Calculated properties

TiHfSr2O6 [Fm-3m, No. 225]; PBE+U (remark: doubtful: it includes the strain energy of another functional's geometry); ΔE_mix vs. Pm-3m SrTiO3 and Pm-3m SrHfO3: 2.608 meV atom⁻¹